Calculated properties

- pristine Cu(111), ordered monolayer of the carboxylic acid C5H10O2 (R-COOH → RCOO* + ½ H2, R = butyl), 5.21 molecules per nm², 2 per cell: rev-vdW-DF2 (remark: this kind of calculation missed its lab check; such tilts were far too large) mean chain tilt from the substrate normal 29.5 °